Simulation summary

A surface Si atom (bonded to 3 N and H; 0.4 Å below the adsorbate-free surface's top heavy atom; one of 3 alike) beside intact adsorbed trisilylamine on clean β-Si3N4(0001) surface (adsorbed at a surface density of 0.67 × 10¹⁴ per cm²) was studied in r2SCAN on r2SCAN+rVV10 geometries (remark: the surface is metastable, as it has a lower form; at best metastable, as a reacted form is lower), where its ground-state Bader charge of Si equals 2.95 e and its final-state Bader charge of Si, including the core-hole charge equals 2.72 e. Within r2SCAN on r2SCAN+rVV10 geometries, a Si atom (in C3H9Si; bonded to 3 C, and to O of the surface) of reacted SiMe3Cl (split into C3H9Si (on O) and Cl (on La)) on hydroxylated hexagonal La2O3(0001) (10.0 OH/nm²) (adsorbed at a surface density of 0.83 × 10¹⁴ per cm²) (remark: one of several forms of this termination; the surface is metastable, as it has a lower form; other products may be lower) is found to have a ground-state Bader charge of Si of 2.91 e.